Computed values

## LaYAuZn (F-43m), Cu substituting for Au, 1 in 8
PBEsol results
substitution energy E_sub: 1.3 eV